amorphous In-Ga-Zn-O (In:Ga:Zn = 4:1:1), O atom (bonded to 3 In; 2.25 Å from the defect) at interstitial H (charge -1; as H on metal; nearest metals Zn at 1.6 Å, In at 1.8 Å, In at 3.0 Å, Ga at 3.2 Å and In at 3.2 Å)
functional: HSE06 on r²SCAN geometries
remark: such values missed their lab check; a learned potential made the glass; usually not the lowest form at this charge
¹⁷O quadrupole coupling constant (C_Q): 3.76 MHz

prereaction complex for Hf(CH<sub>3</sub>CH<sub>2</sub>NCH<sub>3</sub>)<sub>4</sub>(g) + SiH<sub>3</sub>OH(g) → Hf(CH<sub>3</sub>CH<sub>2</sub>NCH<sub>3</sub>)<sub>3</sub>(OSiH<sub>3</sub>)(g) + CH<sub>3</sub>CH<sub>2</sub>NHCH<sub>3</sub>(g), singlet; second reactant: a molecular model of a lone silanol, in its smallest model; surface modeled: silica
functional: PBE0-D3(BJ)//ωB97X-D3(BJ)
remark: not checked against measurements
H<sub>rel</sub> (298 K, separated reactants as zero): -61.8 kJ mol⁻¹

bond scission in adsorbed C<sub>2</sub>H<sub>4</sub> to give 2 CH<sub>2</sub>* on Ru(10-15)
functional: rev-vdW-DF2
transition-state C–C bond length for the bond being broken: 2.06 Å
ν‡ (magnitude of the imaginary frequency, fixed slab): 454 cm-1
total net Bader charge of the adsorbed species in the TS geometry: -0.50 e
ZPE correction to the forward barrier: -0.09 eV

polar orthorhombic (Pca21) Hf0.5Zr0.5O2 with Ce on 6.25% of the cation sites, (111) film at -1% biaxial strain, one quasi-random Hf15Zr15Ce2O64 cell
functional: r²SCAN+rVV10
average Bader charge per Ce atom: 2.41 e
average Bader charge per Hf atom: 2.73 e
average Bader charge per Zr atom: 2.69 e
average Bader charge per O atom: -1.34 e

cubic diamond (carbon), O–vacancy pair, charge 0, spin 1, about C3v symmetry, nucleus: C with 4 C at 1.49 to 1.55 Å, 1.49 Å from the atom with the most spin, mean of 3 alike
functional: HSE
principal ¹³C hyperfine coupling constant of smallest magnitude: -8.76 MHz
A(¹³C) principal value (second largest in magnitude): -10.6 MHz
largest-magnitude principal value of the ¹³C hyperfine tensor: -10.8 MHz
core-polarization contribution to the ¹³C isotropic hyperfine coupling constant: 1.24 MHz

Rh(acac)(cod) adsorbed on Rh(211) precovered with 11.2 H per nm², 1.78 nm² cell, acac: acetylacetonate, cod: 1,5-cyclooctadiene
functional: optB88-vdW//rev-vdW-DF2
remark: the same calculation in rev-vdW-DF2 missed its lab check on clean surfaces
binding energy to the surface (negative if bound): -2.10 eV
weakening of adsorption relative to the clean surface (positive if weaker): 0.92 eV

a free-standing (101) film of 2 cation layers cut from tetragonal (P42/nmc) HfO2, indexed on a 3.6 × 3.6 × 5.2 Å cell, bare
functional: r²SCAN+rVV10
remark: not checked against measurements
surface energy per unit area (mean of both faces): 1.48 J/m^2
total energy relative to the bulk m-phase (P21/c): 1158.7 meV per cation
total energy of the corresponding bulk phase relative to the bulk m-phase (P21/c): 127.8 meV per cation
size of the vacuum-level shift from one face to the other: 0.00 eV

SiO<sub>2</sub> on fully relaxed (001) Si<sub>0.5</sub>Ge<sub>0.5</sub>, model's 4 Ge atoms bonded to two Si, one Ge and one H in the Si0.5Ge0.5 in a stack
functional: PBEsol on HSE06 geometries
remark: atoms' shifts narrowly missed their lab check; one small model of the interface; the alloy is an ordered stand-in
mean Ge 2p chemical shift (initial state) from the average binding energy in the bulk-like Si<sub>0.5</sub>Ge<sub>0.5</sub> region: -0.13 eV
lowest initial-state Ge 2p BE shift with respect to the average line position in the Si<sub>0.5</sub>Ge<sub>0.5</sub> interior: -0.30 eV
highest initial-state contribution to the Ge 2p XPS shift from the mean line inside the Si<sub>0.5</sub>Ge<sub>0.5</sub>: -0.04 eV

α-cristobalite SiO<sub>2</sub>(101) with OSiMe3 and OH coverages of 2.4 and 2.4 nm⁻², O atom (in C2HF3O2; bonded to H and C) of reacted CF3COOH (turned into C3H4F3O2 (with CH3 from the slab, on Si)), at a coverage of 0.61/nm²
functional: HSE06 ΔSCF on r²SCAN+rVV10 geometries
remark: not checked against measurements; one of several forms of this termination; other products may be lower
ΔBE(O 1s) vs. O bonded to H and C in CF<sub>3</sub>COOH(g): -2.95 eV

4H-polytype SiC(000-1) otherwise covered by H, reaction SiHCl(g) → SiHCl* (addition to dangling bonds; one Si atom bonds to the bare site) at a bare C atom, H adsorbed on a neighbouring C atom, 0.98 nm² slab cell
functional: r²SCAN+rVV10
remark: this method missed its lab check on barriers; no saddle was found
E<sub>a</sub> (relative to the path's starting point): 0.00 eV

BN (boron nitride) (F-43m, #216), C incorporated on the N sublattice adjacent to a N monovacancy, minimum-energy configuration at every charge state
functional: DD-r²SCAN
remark: not checked against measurements
ΔV<sub>rel</sub> (q = +2, E<sub>F</sub> = E<sub>V</sub>): 6.0 Å3
relaxation volume ΔV<sub>rel</sub> of the +2 charge state, Fermi energy at the conduction band edge: 7.2 Å3
biaxial strain coefficient of the defect formation energy ((001) plane, tensile positive), lowest value over all orientations, charge state +2, Fermi energy at the valence-band edge: -271 meV/%
biaxial strain coefficient of the defect formation energy ((001) plane, tensile positive), highest value over all orientations, charge state +2, Fermi energy at the valence-band edge: -186 meV/%
lowest slope of formation energy vs. tensile strain among defect orientations, uniaxial stress along [110], charge +2, Fermi level at the valence band maximum: -146 meV/%
maximum strain derivative of the defect formation energy over orientations, uniaxial tension along [110], charge state +2, Fermi level at the VBM: -67 meV/%

low-density a-InGaZnO<sub>4</sub> (ρ = 4.75 g/cm³), O atom (bonded to 1 In and 1 Ga; to 2 In and 1 Ga without the defect; 1.73 Å from the defect) at interstitial H (charge -1; as a hydroxyl; nearest metals Zn at 2.5 Å, In at 2.7 Å, In at 2.7 Å, Ga at 2.9 Å and Ga at 3.6 Å)
functional: HSE06 on r²SCAN geometries
remark: such values missed their lab check; a learned potential made the glass; it may ionize in a larger cell; metals trap two of the electrons, and in HSE06 such forms are almost never as stable as charge +1
¹⁷O quadrupole coupling constant (C_Q): -6.38 MHz

1/2 Al<sub>2</sub>(NiPr<sub>2</sub>)<sub>2</sub>H<sub>4</sub>(s) → AlC<sub>6</sub>H<sub>16</sub>N(g), molecular crystal, SG C2/c, 2 f.u./primitive cell
functional: rev-vdW-DF2
remark: this method missed its lab check on differences between like compounds
ZPE correction to the sublimation energy: -8.2 kJ mol⁻¹

amorphous In-Ga-Zn-O (In:Ga:Zn = 2:1:1), O atom (bonded to 1 In, 2 Ga and 1 Zn; 3.44 Å from the defect) at an O vacancy holding one H (charge -1; as H on metal; the missing O was bonded to 1 Ga and 2 Zn; nearest metals Zn at 1.6 Å, Ga at 1.6 Å, Zn at 2.2 Å, Zn at 2.6 Å and In at 3.3 Å)
functional: LAK on r²SCAN geometries
remark: such values missed their lab check; a learned potential made the glass; the structure isn't a minimum in HSE06; it may ionize in a larger cell; metals trap two of the electrons, and in HSE06 such forms are almost never as stable as charge +1; the sign means little, as η is near 1
¹⁷O quadrupole coupling constant (C_Q): 3.66 MHz

reaction of the HF<sub>2</sub>⁻ anion with Ge(SiH<sub>3</sub>)F<sub>2</sub>–SiH<sub>3</sub> (model compound for SiGe) that cleaves the Ge–Si linkage in water, extra explicit waters: 3, etchant: 1 M, mechanism: associative
functional: ωB97M-V/SMD//B3LYP-D4
remark: this method missed its lab check; the change with temperature is unreliable; B3LYP-D4 and ωB97M-V disagree, so the saddle may be misplaced; ωB97M-V's barriers for Ge and SiGe are far above those from measured etch rates
Gibbs free energy barrier at 80 °C (largest rise from the reactants or any preceding minimum): 152.2 kJ mol⁻¹
log10 of the reaction rate per bond in 1/s from the Eyring equation at 80 °C with 1 M etchant: -9.6

gaseous GaFCl2
functional: rev-vdW-DF2//r²SCAN+rVV10
remark: only r2SCAN+rVV10 has a lab check's verdict
E<sub>dim</sub> per dimer (negative = bound): -1.42 eV

amorphous In-Ga-Zn-O (In:Ga:Zn = 3:1:2), Zn atom (bonded to 4 O at 1.94 to 2.02 Å), quenched structure 5, no defects
functional: HSE06 on r²SCAN geometries
remark: such values missed their lab check; a learned potential made the glass
nuclear quadrupole coupling constant C_Q of ⁶⁷Zn: 24.6 MHz

solid Al3(NMe2)3H6, molecular crystal, space group P21/c, 4 formula units per primitive cell
functional: PBE0-D4//rev-vdW-DF2
remark: the same calculation in rev-vdW-DF2 missed its lab check on differences between like compounds; melting and decomposition are ignored; this method overstates metal-organics' vapor pressures, on average over tenfold
log10 of the vapor pressure in Pa at 25 °C: -0.9
log10 of the vapor pressure in Pa at 100 °C: 2.3
log10 of the vapor pressure in Pa at 150 °C: 3.7
log10 of the vapor pressure in Pa at 200 °C: 4.9
temperature at which the vapour pressure of the solid reaches 1 Torr: 369 K

Ni-for-W substitution in a freestanding 2H-phase WSe<sub>2</sub> monolayer
functional: r²SCAN+rVV10
remark: a lower bound, as the guest's own compounds aren't counted; not checked against measurements
neutral defect formation energy (W-rich, Ni from fcc Ni): 3.38 eV
neutral defect formation energy (Se-rich, Ni from fcc Ni): 1.76 eV

As• defect bonded to one each of Al, Ga and In near the Al<sub>2</sub>O<sub>3</sub>/In<sub>0.5</sub>Ga<sub>0.5</sub>As(001) (As-terminated) interface, 0.8 Å into the In0.5Ga0.5As from interface 2, the lower As-terminated (001) face of In0.5Ga0.5As against Al2O3, Fermi level at the VBM of In0.5Ga0.5As, against H2 molecules
functional: HSE
remark: one site in one model; not checked against measurements
formation energy relative to the H-passivated site (q = -1): 0.67 eV

reaction HCl + GaCl<sub>2</sub>(NH<sub>2</sub>)(H<sub>2</sub>O) → NH<sub>3</sub> + GaCl<sub>3</sub>(H<sub>2</sub>O) in aqueous solution, 1 mol dm⁻³ in pure water, undissociated forms, no explicit solvent
functional: ωB97M-V/SMD//B3LYP-D4
remark: checked against only a few measurements
free-energy change ΔG from reactants to products at 25 °C: -9.0 kJ mol⁻¹
electronic energy of reaction: -10.6 kJ mol⁻¹

an O vacancy with added NH near the interface of amorphous HfO2 on amorphous In2O3, 1.0 Å into the amorphous HfO2 from interface 1
functional: HISS
remark: one site in one model; not checked against measurements
dissociation energy into the defect plus a free NH radical (positive if bound), charge 0 conserved: 5.41 eV

C<sub>2</sub>H<sub>2</sub> adsorbed on Si-terminated MnP-type RhSi(011) (axes b < a < c)
functional: detailed balance with unit sticking on RPBE//rev-vdW-DF2
remark: the same calculation in rev-vdW-DF2 missed its lab check on binding energies
log10 of the thermal desorption rate constant k<sub>des</sub> in s⁻¹ at 200 °C: 0.8
log10 of the thermal desorption rate constant k<sub>des</sub> in s⁻¹ at 300 °C: 3.7
log10 of the thermal desorption rate constant k<sub>des</sub> in s⁻¹ at 400 °C: 5.7

the aqueous cleavage of the Si-O bond of Si(OH)2F-OH by H3PO4, 3 further explicit waters, etchant at 1 mol/L, associative path
functional: ωB97M-V/SMD//B3LYP-D4
remark: this method missed its lab check
electronic energy of the pre-reaction complex with respect to the separated reactants: -52.0 kJ mol⁻¹
electronic energy of the Si–O bond-forming first transition state with respect to the separated reactants: -35.0 kJ mol⁻¹
ΔE<sub>elec</sub> of the first intermediate (adduct) vs. separated reactants: -44.0 kJ mol⁻¹
relative electronic energy of TS2 (H transfer, separated reactants as zero): -28.2 kJ mol⁻¹
electronic energy of the second intermediate (adduct) relative to the isolated reactants: -42.8 kJ mol⁻¹
electronic energy of the silicon–oxygen bond cleavage transition state (TS3) referenced to the infinitely separated reactants: -31.4 kJ mol⁻¹